HSE06 on r2SCAN geometries gives Cu_i at the Sb-terminated core of the 30° Shockley partial in aluminum antimonide AlSb in F-43m, no. 216 (Burgers vector 1/6⟨112⟩, line along ⟨110⟩, glide plane (111), core structure: glide set, with its core atoms paired along the line, one defect per 17.5 Å of line) (remark: the same calculation in r2SCAN missed its lab check in Si; the clean core has a lower form, which was corrected for; includes the potential of a charged line, which depends on the cell) an Eb to the dislocation (Eb > 0 attractive), EF at midgap, q_core = -1, q_bulk = +1 of 1.19 eV, a binding energy to the dislocation in charge state +1 (positive = attractive) of 0.01 eV and a binding energy to the dislocation in charge state -1 (positive = attractive) of 1.89 eV.
GGA-PBEsol gives Ru on Pt's site at the 1/2⟨110⟩ 60° dislocation in Pt in Fm-3m (Burgers vector 1/2⟨110⟩, line along ⟨110⟩, glide plane (111), one defect per 8.3 Å of line) (remark: the same calculation in r2SCAN missed its lab check in other metals; only the best place tried, as it's hardly bound or is repelled) a binding energy to the dislocation (positive = attractive) of 0.01 eV.
HSE06 on r2SCAN geometries gives Si-site Cr impurity at the Lomer edge dislocation with C core in SiC in F-43m, no. 216 (Burgers vector 1/2⟨110⟩, line along ⟨110⟩, glide plane (001), core structure: 5/7 ring, one defect per 12.3 Å of line) (remark: the same calculation in r2SCAN missed its lab check in Si; the crystal between the cell's cores is strongly sheared) an Eb to the dislocation (Eb > 0 attractive), EF − E_VBM = 0.34 eV of 0.70 eV and an Eb to the dislocation (Eb > 0 attractive), EF − E_VBM = 2.18 eV of 1.53 eV.
r2SCAN meta-GGA gives Si-site Te at a full 60° dislocation in Si in Fd-3m, no. 227 (Burgers vector 1/2⟨110⟩, line along ⟨110⟩, glide plane (111), core structure: glide set, with a 5/7 ring and its core atoms paired along the line, one defect per 15.4 Å of line) (remark: this method missed its lab check; the clean dislocation would itself be charged) an Eb to the dislocation (Eb > 0 attractive), EF at midgap, q_core = +1, q_bulk = +2 of 0.96 eV.